DFT results

| formula | case | theory | remark | result |
|---|---|---|---|---|
| sp²-bonded amorphous phase of BN | reaction B-N + H2S → B-SH + H-N of one molecule with one B-N bond, in the product state for one representative 1.42 Å B–N bond, attacked B initially coordinated by 3 N, leaving N by 3 B at 102° and 115° to that bond | r2SCAN+rVV10 | the glass is a bond-switching model; the attacked bond doesn't fully break | QTAIM charge of the attacked B center 2.12 e; net atomic charge of the leaving N from Bader analysis -2.01 e; Bader charge of the sulfur from the molecule -0.45 e; Bader charge of the transferred hydrogen 0.45 e |
| borosilicate glass (Si30B8O72 model, Si:B = 15:4) | reaction B-O + H2 → B-H + H-O of one molecule with one B-O bond, in the reaction product of one representative 1.36 Å bond between the attacked B, bound to 3 O, and the leaving O, bridging 1 B and 1 Si at 149° | r2SCAN+rVV10 | the glass is a bond-switching model | QTAIM charge of the attacked B center 2.25 e; net atomic charge of the leaving O from Bader analysis -1.46 e; Bader charge of the molecule's attacking hydrogen -0.65 e; Bader charge of the transferred hydrogen 0.66 e |